Calculated properties

PBEsol predicts that CaAl2Si2-type BaCd2As2 (space group P-3m1) has a Hill shear modulus of 28.83 GPa, a polycrystalline Young's modulus (Hill) of 72.85 GPa, an elastic tensor component C11 of 96.30 GPa, an elastic tensor component C12 of 29.69 GPa, an elastic tensor component C13 of 30.63 GPa and an elastic tensor component C33 of 87.82 GPa. PET-OMat-S (machine-learned potential) predicts that TiBiCo2O6 (space group R3) has a Hill shear modulus of 50.60 GPa, a polycrystalline Young's modulus (Hill) of 135.3 GPa, an elastic tensor component C11 of 255.0 GPa, an elastic tensor component C12 of 126.2 GPa, an elastic tensor component C13 of 91.06 GPa and an elastic tensor component C33 of 166.0 GPa. PBEsol predicts that cubic perovskite CsSnF3 has a Hill shear modulus of 17.66 GPa, a polycrystalline Young's modulus (Hill) of 47.03 GPa, an elastic tensor component C11 of 88.07 GPa, an elastic tensor component C12 of 25.92 GPa and an elastic tensor component C44 of 11.86 GPa. EAM (force field) gives NiAgCu2 (space group P-3m1) a Hill shear modulus of 29.90 GPa, a polycrystalline Young's modulus (Hill) of 82.60 GPa, an elastic tensor component C11 of 147.7 GPa, an elastic tensor component C12 of 101.1 GPa, an elastic tensor component C13 of 83.36 GPa and an elastic tensor component C33 of 220.2 GPa. PET-OMat-S (machine-learned potential) predicts that ordered EuSe0.5Te0.5 (space group P4/mmm) has a Hill shear modulus of 25.89 GPa, a polycrystalline Young's modulus (Hill) of 63.10 GPa, an elastic tensor component C11 of 70.26 GPa, an elastic tensor component C12 of 34.18 GPa, an elastic tensor component C13 of 7.61 GPa and an elastic tensor component C33 of 97.30 GPa. MACE-MPA-0 (machine-learned potential) gives isoferroplatinum (Pt3Fe) (remark: not the ground state) a Hill shear modulus of 99.54 GPa, a polycrystalline Young's modulus (Hill) of 263.4 GPa, an elastic tensor component C11 of 346.9 GPa, an elastic tensor component C12 of 198.1 GPa, an elastic tensor component C44 of 121.0 GPa and a Poisson's ratio νH in the Hill approximation of 0.323. PET-OMat-S (machine-learned potential) predicts that TiTaMo2 (space group P4/mmm) has a Hill shear modulus of 20.97 GPa, a polycrystalline Young's modulus (Hill) of 60.66 GPa, an elastic tensor component C11 of 268.9 GPa, an elastic tensor component C12 of 148.2 GPa, an elastic tensor component C13 of 147.8 GPa and an elastic tensor component C33 of 264.4 GPa. SevenNet-l3i5 (machine-learned potential) predicts that ScTaFe2 (space group Fm-3m) has a Hill shear modulus of 49.23 GPa, a polycrystalline Young's modulus (Hill) of 135.0 GPa, an elastic tensor component C11 of 253.9 GPa, an elastic tensor component C12 of 134.6 GPa, an elastic tensor component C44 of 43.28 GPa and a Poisson's ratio νH in the Hill approximation of 0.371.